Computed values

ScCu2InO4 (No. 12) by PBEsol -> formation energy -1.79 eV per atom
In2BAsBi2 (P3m1), at 2 GPa by PBE -> calculated band gap 0.00 eV
SnZn3S4 (No. 65) by PBEsol -> density 5.228 g/cm³, mean distance to the nearest neighbour 2.536 Å, lattice constant a 7.378 Å, lattice constant b 10.34 Å, lattice constant c 3.689 Å, mean distance from the Zn site to its 6 nearest neighbours 2.566 Å
CdSnO3 (No. 12) by r²SCAN -> volume 13.7 Å³ per atom
Na3VO4 (No. 121), at 4 GPa by PBE -> volume 14.3 Å³ per atom
NbWCo4 (No. 187), +3.6% shear strain between [0001] and [1-100] by PBEsol -> density of states within about 0.4 eV of the Fermi level 1.478 states/eV per atom, energy relative to the unstrained cell 4.594 meV/atom, shear stress 3.415 GPa
ZnS (No. 156), -2% biaxial strain in the (0001) plane by PBEsol -> lattice constant a 3.712 Å, lattice constant c 43.93 Å, density 4.322 g/cm³, mean distance to the nearest neighbour 2.297 Å, shortest distance from Zn to its first shell of neighbours 2.296 Å, longest distance from Zn to its first shell of neighbours 2.315 Å; vs measured: unstrained ZnS (phase not stated): density = 4.1 g/cm³
anti-Ruddlesden–Popper Ba4As2O, +2.4% biaxial strain in the (100) plane by LDA -> electron effective mass 0.22 electron masses
Cu2Al2Se3Te (No. 5), +1.6% uniaxial strain along [100], other dimensions held by PBE -> electron effective mass 0.10 electron masses
Si4GeC3 (No. 215), +1% biaxial strain in the (001) plane by PBEsol -> energy relative to the unstrained cell 1.966 meV/atom, mean in-plane stress, positive in tension 2.829 GPa
ordered Ta0.5Nb0.5P (No. 187) by PBEsol -> formation energy -1.05 eV per atom
KAlTe2 (No. 140), +1% biaxial strain in the (001) plane by PBEsol -> strain normal to the (001) plane -0.281 %